DFT results

crystal, symmetry, theory, maximum magnitude of the atomic-sphere moment μ(Cu) [Bohr magnetons], maximum magnitude of the atomic-sphere moment μ(Ag) [Bohr magnetons], maximum magnitude of the atomic-sphere moment μ(O) [Bohr magnetons]
AgCuO2, I4122, HSE, 0.69, 0.43, 0.25